Computed values

Calculations on Ga4Al3As4Sb3 (space group P1, No. 1) with DFT-HSE06 yield a theoretical largest eigenvalue gap in the neighborhood of the Fermi level of 1.184 eV and a theoretical gap between the highest occupied and lowest unoccupied levels of 1.184 eV. With OFR2, we obtain for Sc4IrRh3Pt4Zn4 (space group P-43m, No. 215) an electronic density of states near the Fermi level (within about 0.4 eV) of 0.424 states/eV per atom. With PBEsol+DMFT, we obtain for the Pt_Ni× defect (site 4 of 4) in Mn2PtNi9 (space group Cmmm, No. 65) (cell size N_atoms = 24) a highest long-lived on-site d-electron moment in the paramagnetic (PM) phase of 3.543 Bohr magnetons and a max. d-shell μ_inst of 3.701 Bohr magnetons. Calculations on the In_Te× defect (site 2 of 3) in ordered InTe0.375Se0.375S0.25 (space group Pm, No. 6) (cell size N_atoms = 32) with HSE06+D3(BJ) yield a theoretical gap between the highest occupied and lowest unoccupied levels of 0.000 eV.